First-principles data

| compound | symmetry | theory | result |
|---|---|---|---|
| Ti4CoSb2 | I4/mcm | r2SCAN | average Bader charge of Ti 1.13 e; average Bader charge of Co -1.77 e; average Bader charge of Sb -1.37 e |
| HfPd2Cu | P4/mmm | r2SCAN | average Bader charge of Hf 1.78 e; average Bader charge of Pd -0.89 e; average Bader charge of Cu -0.01 e |